Calculated properties

- amorphous In-Ga-Zn oxide (In:Ga:Zn = 1:4:1), O atom (neighbours Ga at 1.88 Å (which has 4 O), Ga at 1.95 Å (5 O), Ga at 1.95 Å (4 O); 3.85 Å from the defect) at an O vacancy (charge 0; the missing O was bonded to 2 Ga and 1 Zn; nearest metals Ga at 1.5 Å, Ga at 1.6 Å, Zn at 2.7 Å, Ga at 3.0 Å and Ga at 3.5 Å): LAK ΔSCF on r2SCAN geometries (remark: not checked against measurements; a learned potential made the glass) O 1s core-level shift (CLS) from the mean O binding energy in the pristine film 0.88 eV
- a-InGaZnO (In:Ga:Zn = 4:1:1), O atom (neighbours In at 2.09 Å (which has 6 O), In at 2.10 Å (5 O), In at 2.11 Å (6 O)), quenched structure 5, no defects: HSE06 ΔSCF on r2SCAN geometries (remark: not checked against measurements; a learned potential made the glass) O 1s core-level shift (CLS) from the mean O binding energy in the pristine film -0.42 eV
- a-InGaZnO (In:Ga:Zn = 10:1:1), O atom (neighbours In at 2.05 Å (which has 4 O), In at 2.11 Å (5 O), In at 2.23 Å (5 O); 2.37 Å from the defect) at an O vacancy holding one H (charge -1; as H on metal; the missing O was bonded to 4 In; nearest metals In at 1.7 Å, In at 1.9 Å, In at 2.6 Å, In at 2.6 Å and In at 4.0 Å): HSE06 ΔSCF on r2SCAN geometries (remark: not checked against measurements; a learned potential made the glass; it may ionize in a larger cell; metals trap two of the electrons, and in HSE06 such forms are almost never as stable as charge +1; without the cell's charged background, about 0.2 eV higher per unit of positive charge) O 1s core-level shift (CLS) from the mean O binding energy in the pristine film 0.01 eV
- HfO2/SiO2 on Si(110), O atom (bonded to 1 Si at 1.62 Å and 1 Hf at 2.06 Å with an angle of 137°; 2.1 Å from the defect's centre; 0.3 Å into the amorphous HfO2 from the SiO2/HfO2 interface nearest the channel's upper face) at an O vacancy (charge +2; 0.9 Å into the amorphous HfO2 from the SiO2/HfO2 interface nearest the channel's upper face) in a stack: r2SCAN ΔSCF on HSE06 geometries (remark: atoms' shifts narrowly missed their lab check; one small model of the interface; includes a wider rearrangement of the stack; a final state kept from drawing electrons into an empty level) ΔBE (O 1s, same atom, with defect minus without) 0.06 eV
- amorphous oxide of In and Ga in the atomic ratio 1:1, O atom (neighbours Ga at 1.82 Å (which has 4 O), Ga at 2.05 Å (5 O), In at 2.19 Å (5 O); 2.48 Å from the defect) at an O vacancy with one H 3.3 Å away (charge -1; as H on metal; the missing O was bonded to 1 In and 2 Ga; the metals nearest to the vacant site are In at 1.5 Å, Ga at 1.7 Å, Ga at 2.7 Å, Ga at 3.5 Å and In at 3.7 Å): r2SCAN ΔSCF (remark: not checked against measurements; a learned potential made the glass; metals trap two of the electrons, and in HSE06 such forms are almost never as stable as charge +1; without the cell's charged background, about 0.2 eV higher per unit of positive charge) O 1s core-level shift (CLS) from the mean O binding energy in the pristine film -0.59 eV
- α-alumina, La_Al-Zr_Al complex, charge +1, atom: O with 2 Al at 1.86 to 1.87 Å, 1 Zr at 2.09 Å and 1 La at 2.54 Å, 2.1 Å from the defect: PBEsol ΔSCF on r2SCAN geometries (remark: such values missed their lab check) O 1s core-level shift (CLS) referenced to the ideal bulk crystal -0.08 eV
- amorphous oxide of In and Zn in the atomic ratio 1:5, O atom (of those within 4 Å) whose 1s level changes most at an O vacancy (charge 0): r2SCAN ΔSCF (remark: not checked against measurements; a learned potential made the glass; some sites may ionize in a larger cell; some sites include a lasting rearrangement of the glass) O 1s XPS binding-energy shift from the element's mean in the defect-free film (24-site average) -0.02 eV, minimum ΔEB(O 1s) over 24 sites, referenced to the mean for O in the defect-free film -0.66 eV, highest O 1s core-level shift among 24 sites, relative to the mean O 1s binding energy of the defect-free film 0.54 eV, O 1s ΔBE spread (1σ over 24 sites) 0.34 eV, chemical shift of the O 1s binding energy with respect to its average in the defect-free film, averaged over the 9 O atoms bound to 1 In and 3 Zn -0.01 eV, mean O 1s core-level binding-energy shift over the 8 sites bonded to 4 Zn (relative to the O mean in the defect-free film) 0.12 eV
- amorphous SiO2 with an orthorhombic Hf0.5Zr0.5O2(100) overlayer, O atom (bonded to 1 Si at 1.58 Å and 1 Hf at 2.06 Å with an angle of 99°; 6.6 Å from the defect's centre; 0.6 Å into the amorphous SiO2 from the interface) at an O vacancy with added H (charge +1; 0.4 Å into the orthorhombic Hf0.5Zr0.5O2 from the interface) in a stack: HSE06 ΔSCF (remark: atoms' shifts narrowly missed their lab check; one small model of the interface; the alloy is an ordered stand-in; includes a wider rearrangement of the stack; includes this model's interface dipole) O 1s core-level shift vs. the average line in pristine orthorhombic Hf0.5Zr0.5O2 -0.07 eV
- A-lanthanum oxide, Hf_La-Sr_La complex, charge -2, on the O site with 4 La at 2.37 to 2.45 Å, atom: O with 1 Hf at 2.16 Å, 3 La at 2.59 to 2.79 Å and 1 Sr at 2.88 Å, 2.2 Å from the defect: HSE06 ΔSCF on r2SCAN geometries (remark: such values missed their lab check) O 1s core-level shift relative to the same site in the perfect crystal 0.23 eV, O 1s core-level binding energy shift relative to the average over O sites in the perfect crystal -0.03 eV
- amorphous In-Zn oxide (In:Zn = 1:2), O atom (of a hydroxyl; neighbours Zn at 2.07 Å (which has 5 O), Zn at 2.13 Å (4 O), In at 2.36 Å (6 O); H at 0.968 Å; 0.97 Å from the defect) at interstitial H (charge +1; as a hydroxyl; nearest metals Zn at 2.5 Å, Zn at 2.5 Å, Zn at 2.7 Å, Zn at 2.7 Å and In at 2.8 Å): LAK ΔSCF on r2SCAN geometries (remark: a learned potential made the glass; without the cell's charged background, about 0.2 eV higher per unit of positive charge) O 1s core-level shift (CLS) from the mean O binding energy in the pristine film 1.60 eV
- monoclinic gallium oxide, Al_Ga-Be_Ga complex, charge -1, on the Ga site with 6 O at 1.94 to 2.07 Å and the Ga site with 4 O at 1.84 to 1.87 Å, atom: O with 1 Be at 1.84 Å, 2 Ga at 1.98 to 2.07 Å and 1 Al at 1.99 Å, 1.8 Å from the defect: HSE06 ΔSCF on r2SCAN geometries (remark: such values missed their lab check) O 1s core-level shift relative to the same site in the perfect crystal -1.04 eV, O 1s core-level binding energy shift relative to the average over O sites in the perfect crystal -0.94 eV
- a-Al2O3 on bixbyite-type In2O3(001), O atom (bonded to 1 H at 0.98 Å and 3 In at 2.27 to 2.30 Å; bonded to the added H; 2.8 Å into the bixbyite In2O3 from the interface) at Hf on In's site with added H (charge +2; 3.6 Å into the bixbyite In2O3 from the interface) in a stack: HSE06 ΔSCF (remark: atoms' shifts narrowly missed their lab check; one small model of the interface) ΔBE (O 1s, same atom, with defect minus without) 2.53 eV
- SiO2 on the (110) surface of Si0.75Ge0.25 constrained in plane to the silicon lattice, O atom (bonded to 1 B at 1.35 Å and 1 Si at 1.60 Å with an angle of 151°; bonded to the added B; 4.2 Å into the amorphous SiO2 from the interface) at a Si dangling bond (backed by three O) with B in place of the Si (charge 0; 4.1 Å into the amorphous SiO2 from the interface) in a stack: HSE06 ΔSCF (remark: atoms' shifts narrowly missed their lab check; one small model of the interface) O 1s CLS vs. mean BE inside defect-free a-SiO2 0.02 eV
- Ru(0001), with a quarter layer of O in hcp hollows (2×2), O atom (in C12H9Co2O6; bonded to C, and to Ru of the surface; O-C 1.28 Å, O-surface Ru 2.11 Å) of reacted dicobalt hexacarbonyl tert-butylacetylene (split into C12H9Co2O6 (on O and Ru) and H (on Ru)), coverage 0.57 per nm²: r2SCAN ΔSCF on r2SCAN+rVV10 geometries (remark: not checked against measurements; other products may be lower) ΔEB(O 1s) + Φ(adsorbate-free surface), relative to gaseous Co2(CO)6(HC≡CtBu), O bonded to C -3.78 eV, initial-state part of the O 1s shift (relative to O bonded to C in gaseous CCTBA, after adding the adsorbate-free surface's work function) -1.28 eV, final-state (screening) part of the O 1s shift (relative to O bonded to C in gaseous CCTBA, after adding the adsorbate-free surface's work function) -2.50 eV
- amorphous In-Ga-Zn oxide (In:Ga:Zn = 1:1:4), O atom (neighbours Ga at 1.91 Å (which has 4 O), Ga at 1.94 Å (4 O), Zn at 2.04 Å (4 O), In at 2.28 Å (5 O); 3.13 Å from the defect) at an O vacancy holding one H (charge +1; as H on metal; the missing O was bonded to 2 In and 2 Zn; nearest metals In at 1.9 Å, Zn at 2.0 Å, Zn at 2.2 Å, In at 3.0 Å and Ga at 3.0 Å): HSE06 ΔSCF on r2SCAN geometries (remark: not checked against measurements; a learned potential made the glass; without the cell's charged background, about 0.2 eV higher per unit of positive charge) O 1s core-level shift (CLS) from the mean O binding energy in the pristine film 0.84 eV
- a-InGaZnO (In:Ga:Zn = 3:2:1), O atom (neighbours Ga at 1.81 Å (which has 4 O), In at 2.15 Å (6 O), In at 2.17 Å (4 O); 2.85 Å from the defect) at an O vacancy holding one H (charge -1; as H on metal; the missing O was bonded to 2 In, 1 Ga and 1 Zn; nearest metals Ga at 2.1 Å, In at 2.1 Å, Zn at 2.5 Å, In at 2.5 Å and In at 3.6 Å): HSE06 ΔSCF on r2SCAN geometries (remark: not checked against measurements; a learned potential made the glass; metals trap two of the electrons, and in HSE06 such forms are almost never as stable as charge +1; includes a lasting rearrangement of the glass; without the cell's charged background, about 0.2 eV higher per unit of positive charge) O 1s core-level shift (CLS) from the mean O binding energy in the pristine film -0.59 eV
- amino-functionalized (001) facet of monoclinic-phase HfO2, carrying 3.8 NH2 bridges and 3.8 OH bridges per nm², O atom (in HO2; bonded to H and O; donating an H bond to O) of reacted O3 (split into HO2 (with H from the slab, on Hf) and H2NO (with NH2 from the slab, with no bond to the surface)), coverage = 0.95/nm2: r2SCAN ΔSCF on r2SCAN+rVV10 geometries (remark: not checked against measurements; the surface is metastable, as it has a lower form; other products may be lower; less sure, as electrons probably drifted into a level that the hole pulls down) ΔBE(O 1s) relative to the O atom bonded to 2 O atoms in O3(g) -9.92 eV, final-state effect on the O 1s binding-energy shift with respect to O bonded to 2 O in gaseous O3 -2.66 eV
- amorphous In-Ga oxide (In:Ga = 1:5), O atom (of those within 4 Å) whose 1s level changes most at interstitial H (charge -1): r2SCAN ΔSCF (remark: not checked against measurements; a learned potential made the glass; without the cell's charged background, about 0.2 eV higher per unit of positive charge; some sites include a lasting rearrangement of the glass; most sites probably have a lower form) chemical shift of the O 1s binding energy with respect to its average in the defect-free film, averaged over the 5 O atoms bound to 1 In and 3 Ga -0.22 eV
- amorphous oxide of In and Ga in the atomic ratio 2:1, O atom (neighbours Ga at 2.03 Å (which has 5 O), Ga at 2.04 Å (5 O), In at 2.18 Å (5 O), In at 2.37 Å (6 O); 2.42 Å from the defect) at interstitial H (charge -1; as H on metal; nearest metals Ga at 1.7 Å, In at 2.2 Å, In at 2.8 Å, Ga at 2.9 Å and Ga at 3.1 Å): HSE06 ΔSCF on r2SCAN geometries (remark: not checked against measurements; a learned potential made the glass; the structure isn't a minimum in HSE06; usually not the lowest form at this charge; without the cell's charged background, about 0.2 eV higher per unit of positive charge) O 1s core-level shift (CLS) from the mean O binding energy in the pristine film -0.11 eV
- bare Ir(111) slab, O atom (bonded to C and Ti) of intact adsorbed Ti(OMe)4, coverage = 0.98/nm2: PBEsol ΔSCF on r2SCAN+rVV10 geometries (remark: not checked against measurements) core-level O 1s binding-energy shift (relative to O bonded to C and Ti in gaseous Ti(OMe)4, after adding the adsorbate-free surface's work function) -0.37 eV
- ZrO2 on Al2O3 (both amorphous), O atom (bonded to 3 Zr at 2.02 to 2.28 Å; 4.1 Å from the defect's centre; 5.0 Å into the amorphous ZrO2 from the other interface) at interstitial H (charge -1; 5.2 Å into the amorphous ZrO2 from the interface) in a stack: PBEsol ΔSCF on HSE06 geometries (remark: atoms' shifts narrowly missed their lab check; one small model of the interface; includes a wider rearrangement of the stack) O 1s CLS vs. mean BE inside defect-free a-ZrO2 -0.22 eV, initial-state part of ΔEB(O 1s) w.r.t. the mean EB of interior sites in amorphous ZrO2 with the defect absent -0.20 eV, total minus initial-state O 1s BE shift, both measured from the mean line inside the amorphous ZrO2 with the defect absent -0.02 eV
- non-crystalline HfO2 on top of a single MoS2 monolayer, O atom (bonded to 2 Hf at 1.91 to 1.97 Å with an angle of 122°; 2.3 Å from the defect's centre; 1.2 Å into the amorphous HfO2 from the interface) at an O vacancy (charge +2; 3.1 Å into the amorphous HfO2 from the interface) in a stack: PBEsol ΔSCF on HSE06+D3(BJ) geometries (remark: atoms' shifts narrowly missed their lab check; one small model of the interface) O 1s CLS vs. mean BE inside defect-free a-HfO2 -0.07 eV, initial-state part of ΔEB(O 1s) w.r.t. the mean EB of interior sites in amorphous HfO2 with the defect absent 0.13 eV, total minus initial-state O 1s BE shift, both measured from the mean line inside the amorphous HfO2 with the defect absent -0.20 eV
- amorphous In-Ga-Zn oxide (In:Ga:Zn = 3:1:1), O atom (neighbours Ga at 1.93 Å (which has 5 O), Zn at 2.08 Å (5 O), In at 2.18 Å (6 O), In at 2.34 Å (6 O)), defect-free, quenched sample 7: r2SCAN ΔSCF (remark: not checked against measurements; a learned potential made the glass) O 1s core-level shift (CLS) from the mean O binding energy in the pristine film -0.61 eV
- α-cristobalite SiO2 (101) with silanol number αOH = 4.9 nm⁻² (single silanols), O atom (in C4H11HfO2; bonded to C and Hf; one of 2 alike) of the adsorbed product of the step O-Hf(OEt)3* → O-HfH(OEt)2* + MeCH=O (earlier: Hf(OEt)4 monomer binds at O-H and loses OEt as EtOH), coverage = 0.61/nm2: HSE06 ΔSCF on r2SCAN+rVV10 geometries (remark: not checked against measurements; the product may have lower forms) core-level O 1s binding-energy shift (relative to O bonded to C and Hf in gaseous Hf(OEt)4, a mean over 4 such atoms) 0.18 eV